Al2B3P4As in R3m by vdW-DF-C09 → m_e* 0.38 m₀
Cs2RbAsF6 in Fm-3m, uniaxially strained by -0.8% along [110] by DFT (PBEsol) → min. optical phonon freq. at Γ (imag. as negative) -56.36 cm^-1
intermetallic Ti2PdAu3 in P4mm by HSE06 hybrid DFT → volume 16.3 Å3/atom
indium gallium nitride (InGa2N3) in I-4m2, uniaxially strained by +3% along [001] by GFN1-xTB (tight binding) → energy difference ΔE with respect to the unstrained lattice 3.180 meV/atom, σ_uniaxial (tensile > 0) 2.433 GPa
Ca2MgPAs in Cmc21, ε_biax = +2.4% in the (010) plane by DFT (PBEsol) → energy difference ΔE with respect to the unstrained lattice 8.148 meV/atom, ⟨σ_∥⟩ (tension positive) 2.216 GPa
intermetallic Rh2CuAl3 in P4/mmm by LAK → volume 13.5 Å3/atom
potassium aluminum oxide (KAlO2) in P63/mmc by DFT (PBEsol) → formation energy from the elements -2.43 eV atom⁻¹ [measured: KAlO2 (Pbca): formation enthalpy = -2.956 eV/atom (298 K)]
hafnium aluminum silicide (HfAl2Si) in Cmcm by DFT (PBEsol) → electronic DOS in a window of about ±0.2 eV centered on the Fermi energy 0.274 states/eV per atom